First-principles data

the reaction CH2OH* → CHOH* + H* on Si-terminated MnP-type RhSi(011) (axes b < a < c) | rev-vdW-DF2 | C-H bond length in the transition state (breaking bond) 1.90 angstrom | magnitude of the imaginary vibrational wavenumber at the saddle point, slab kept rigid 353 cm-1 | q_Bader(ads) at the TS -0.50 e | zero-point energy correction to the forward activation energy -0.16 eV
amorphous In-Zn oxide (In:Zn = 1:3), O atom (bonded to 3 Zn; to 4 Zn without the defect; 1.62 Å from the defect) at an O vacancy holding two H (charge +2; as one H on metal and a hydroxyl; the missing O was bonded to 1 In and 3 Zn; nearest metals Zn at 1.9 Å, Zn at 1.9 Å, In at 2.4 Å, Zn at 2.5 Å and Zn at 3.0 Å) | HSE06 on r2SCAN geometries (remark: such values missed their lab check; a learned potential made the glass; the sign means little, as η is near 1) | ¹⁷O quadrupolar coupling constant C_Q -3.52 MHz